According to LDA (rigid bands), Br/Si2/CH3 (strain +1%, 1.9E13 electrons/cm²) has a Stark shift of the gap of 25 meV and a capacitance-equivalent thickness of 1.42 nm. According to LDA (charged gate), NC|Si3|CN at −3% strain with 20×10¹² holes per cm² has a Stark shift of the gap of -3 meV, a gate voltage of -5.56 V and a capacitance-equivalent thickness of 1.64 nm. According to LDA (charged gate), Cl|Si1Ge2Si1|H at +3% strain with 19×10¹² electrons per cm² has a Stark shift of the gap of -8 meV, a gate voltage of 0.706 V and a capacitance-equivalent thickness of 1.74 nm. At the DFT-r2SCAN level, CN|Ge1Si1|CN at +2% strain with 20×10¹² electrons per cm² shows a Stark shift of the gap of 23 meV, a gate voltage of -1.82 V and a capacitance-equivalent thickness of 1.84 nm.